First-principles data

PBEsol gives neutral V_Y (8-fold site) in Zn₂RhY₃ (P4/mmm) (24-atom simulation cell, with respect to the elemental phases) a formation enthalpy of 2.3 eV.